Simulation summary

MVS gives FePtNi6 (P-6m2) a magnetic moment per atom of 1.02 Bohr magnetons per atom. r²SCAN predicts that a neutral vacancy on the Ir sublattice (site 1 of 4) in ScTi2Ir9 intermetallic (P4/mmm, tetragonal) (cell size N_atoms = 48) has an average displacement of first-nearest-neighbor atoms away from the defect site of -0.010 angstrom and a maximum change in position of a host atom of 0.077 angstrom. r²SCAN predicts that P at the C position (site 1 of 2) in Nb2VCN2 (Pm, monoclinic) (1 out of 4) has a ΔE_sub of 0.53 eV. LDA gives an ordered Cd0.8Zn0.2S0.2Te0.8(11-20) slab (R3m, rhombohedral) (4.4-Å-thick slab) an electron affinity χ of 3.44 eV. PBEsol predicts that a neutral vacancy on the Ba sublattice (15-fold site) in Ba3Ga2 intermetallic (P4/mbm, tetragonal) (Ba-rich environment, 40 atoms per supercell) has an energy of formation of 1.72 eV. HISS predicts that the (010) face of CaZrO3 (calcium zirconium oxide) (Cmcm, orthorhombic) (15.5-Å-thick slab) has an electron affinity χ of 1.07 eV. r²SCAN predicts that the (101) face of BaIr2B2 (barium iridium boride) (I4/mmm, tetragonal) (7.4-Å-thick slab) has an electron work function of 4.24 eV. PBEsol predicts that neutral antisite Se on the S sublattice in Ag2HgGeS2Se2 (C2, monoclinic) (relative to the pure elements, supercell of 32 atoms) has an energy of formation of 0.17 eV.